DFT results

| Compound | Symmetry | System | Theory | Remark | Result |
|---|---|---|---|---|---|
| CuSr2Cl4I2 | I4/mmm, tetragonal | - | rVV10 | - | density of states within about 0.2 eV of the Fermi energy 0.479 states/eV per atom |
| Pt3Sb | I4/mmm, tetragonal | +1.5% shear strain between [100] and [001] | DFT (PBE) | doubtful | density of states within about 0.2 eV of the Fermi energy 0.186 states/eV per atom |
| ZrSi3C2Ge2 | Cmm2, orthorhombic | - | r2SCAN meta-GGA | - | density of states within about 0.2 eV of the Fermi energy 0.192 states/eV per atom |
| ordered HgTe0.5S0.5 | P4/mmm, tetragonal | on the lattice of Pb2TeS | DFT (PBEsol) | - | density of states within about 0.2 eV of the Fermi energy 0.662 states/eV per atom; average Fermi velocity 4.755 10⁵ m/s |
| PbCoH3 | Cmcm, orthorhombic | at 4 GPa | vdW-DF | - | density of states within about 0.2 eV of the Fermi energy 0.414 states/eV per atom |
| MoTe2 | - | two-dimensional structure, +2% uniaxial strain in its plane, at right angles to a shortest lattice vector, other dimensions held | DFT (PBE) | doubtful | density of states within about 0.2 eV of the Fermi energy 0.227 states/eV per atom |
| ordered Ta0.25Nb0.75N | Imm2, orthorhombic | +2.4% biaxial strain in the (001) plane | DFT (PBEsol) | - | density of states within about 0.2 eV of the Fermi energy 0.193 states/eV per atom; elastic strain energy 24.76 meV/atom; mean in-plane stress σ∥ (positive = tensile) 15.31 GPa |
| Lu2La2Ge3 | P-6m2, hexagonal | at 1.5 GPa | DFT (PBE) | - | density of states within about 0.2 eV of the Fermi energy 1.152 states/eV per atom |
| Al2Ag3Ni3 | R3m, rhombohedral | at 20 GPa | optB88-vdW | - | density of states within about 0.2 eV of the Fermi energy 0.454 states/eV per atom |
| HfBaSb2 | I4/mmm, tetragonal | - | DFT (PBE) | - | density of states within about 0.2 eV of the Fermi energy 0.754 states/eV per atom |
| bcc In | - | - | WC | - | density of states within about 0.2 eV of the Fermi energy 0.458 states/eV per atom; average Fermi velocity 15.21 10⁵ m/s |
| GaW3C | Pm-3m, cubic | - | DFT (PBE) | - | density of states within about 0.2 eV of the Fermi energy 0.543 states/eV per atom |